Calculated properties

Formula	System	Method	Calculated pre-reaction bandgap of the thin slab with surface states included [eV]	E_HOMO − E_vac of the slab before the reaction step [eV]	Vacuum-referenced LUMO level of the slab prior to the reaction [eV]	Calculated thin-slab band gap including surface states at the transition state [eV]	Calculated E_LUMO − E_HOMO of the thin slab after the step (surface states counted, any volatile product removed) [eV]	Highest occupied orbital energy E_HOMO of the reacted slab (vacuum level at zero, any gaseous product desorbed) [eV]
α-cristobalite SiO2(101) with 4.9 single silanols per nm²	reaction O-Ti(OtBu)3* + H2O → O-Ti(OH)(OtBu)2* + tBuOH (co-reactant's ligand exchange; following O-H* + Ti(OtBu)4 → O-Ti(OtBu)3* + tBuOH; the grafted Ti is bonded to one O of the surface), 1.63 nm² cell	HSE06-D3(BJ)//r2SCAN+rVV10	5.80	-7.38	-1.58	5.26	5.85	-7.65